PET-OMat-S+D3(BJ) (machine-learned potential) predicts that ordered MgZnSi0.5Ge0.5O4 (Cm) has a V/N of 11.6 Å³/atom.